Calculated properties

Q: What does LDA give for a $\mathrm{Ge_{Sb}}$ center in In$_{3}$P$_{2}$Sb (P3m1, No. 156) (1/4 substitution) (remark: doubtful: the moment doesn't fit the electron count, so bands are partly filled on this k-mesh)?
A: The net spin moment of the cell is 0.648 μB and the largest spin moment on one atom is 0.154 μB.

Q: What does GGA-PBEsol give for a neutral $\mathrm{V_{Hf}}$ center in HfZr (P$\bar{6}$m2, No. 187) (36-atom cell, Hf-rich growth conditions) (remark: doubtful: it includes the strain energy of another functional's geometry)?
A: The formation energy is 2.47 eV.

Q: What does HSE06@PBE give for an ultrathin sheet of Bi$_{3}$SbSe$_{2}$Te$_{4}$ (remark: doubtful)?
A: The electron affinity is 4.51 eV.

Q: What does GGA-PBEsol give for a neutral $\mathrm{V_{Co}}$ center (next to 2 Co, 2 Pt and 6 Si) in Co$_{2}$PtPdSi$_{4}$ (Pm, No. 6) (32-atom supercell)?
A: The density of states within about 0.4 eV of the Fermi level is 0.317 states/eV per atom.

Task: estimate the PET-OMat-S (machine-learned potential) result for Mn$_{2}$Fe$_{3}$ (Immm, No. 71).
Answer: volume 11.2 Å³ per atom

Task: estimate the r²SCAN result for ZnTe (P6422).
Answer: lattice constant a 4.297 Å and lattice constant c 9.715 Å

Q: What does RPBE give for a neutral $\mathrm{V_{Ti}}$ center (next to 5 S and 1 Se) in a sheet of Ti$_{3}$S$_{5}$Se (27-atom supercell) (remark: doubtful: the average over energy may be far from the value at the Fermi level itself, and can even change the other way)?
A: The density of states within about 0.4 eV of the Fermi level is 0.063 states/eV per atom.

Q: What does PET-OMat-S+D3(BJ) (machine-learned potential) give for an ultrathin sheet of NbSe$_{2}$Br$_{2}$ (P$\bar{1}$, No. 2) (1L)?
A: The cleavage energy is 0.30 J/m².

Q: What does GGA-PBE give for a film, in (0001) orientation, of Fe$_{3}$Co$_{2}$ (parent-cubic {111} orientation, thickness of about 8 Å, with replacement of the outermost cobalt by palladium)?
A: The density of states within about 0.2 eV of the Fermi level is 0.957 states/eV per atom, the spin polarisation near the Fermi level is -75.71 % and the largest spin moment on one atom is 2.909 μB.

Q: What does SevenNet-l3i5 (machine-learned potential) give for HfNb5N6 (P-6m2)?
A: The elastic constant C44 is 143.0 GPa and the Poisson's ratio (Hill average) is 0.292.

Q: What does GGA-PBEsol give for PdPt$_{5}$Ge$_{3}$ (Amm2, No. 38)?
A: The elastic Debye temperature is 223.5 K.

Task: estimate the MACE-MPA-0 (machine-learned potential) result for In$_{7}$Bi (P$\bar{6}$m2, No. 187).
Answer: elastic constant C44 1.43 GPa and Poisson's ratio (Hill average) 0.468